Simulation summary

| Formula | Symmetry | System | Functional | Remark | Result |
|---|---|---|---|---|---|
| InGaSSe | Pmn2$_1$, #31 | - | HSE06+D3(BJ) | - | theoretical minimum direct band gap 2.137 eV |
| tetragonal scheelite BiVO4 | I41/a | - | HSE06 hybrid DFT | - | theoretical band gap 3.41 eV |
| ScHfIrPd | F$\bar{4}$3m, #216 | $\mathrm{Hf_{Ir}}^{0}$, 32 atoms per supercell | rev-vdW-DF2 | - | density of states within about 0.4 eV of the Fermi energy 0.788 states/eV per atom |
| MgNbCo2 | Fm-3m | (110) surface, 10.6 Å film | HSE06 hybrid DFT | - | theoretical band gap 0.00 eV |
| Ti$_5$NbC$_3$N$_3$ | P3m1, #156 | $\mathrm{Vac_{Ti}}^{0}$ (site 4 of 5), 48 atoms per supercell | r2SCAN+D3(BJ) | - | density of states within about 0.4 eV of the Fermi energy 0.299 states/eV per atom |
| Hf3TaMn4 | P4/mmm | Nb substituting for Ta, 1 in 4 | r2SCAN meta-GGA | - | substitution energy 0.24 eV |
| U$_2$TlSe$_6$ | Immm, #71 | (100)-oriented surface, 5.9 Å thick film | GGA-PBEsol | doubtful | maximum local spin moment 2.195 μ_B |
| MgY$_3$Ir$_2$ | P4/mmm, #123 | (110)-oriented surface, 9.8 Å thick film | r2SCAN meta-GGA | - | surface energy per unit area 1.17 J m⁻² |